Calculated properties

Crystal; Space group; System; Functional; Remark; Result
AlGa3Ca; I4mm, tetragonal; cell parameters taken from BaGa3Al; WC; -; near-Fermi-level density of states (DOS, window half-width ≈ 0.2 eV) 0.310 states/eV per atom
CoGe4; Ccce, orthorhombic; -; r2SCAN meta-GGA; doubtful; volume 17 A^3/atom
CaSrPCl; P3m1, trigonal; -; DFT (PBEsol); -; long-wavelength index of refraction (isotropic average) 2.183
In2Rh; P4/mmm, tetragonal; -; r2SCAN meta-GGA; -; formation energy from the elements -0.4 eV per atom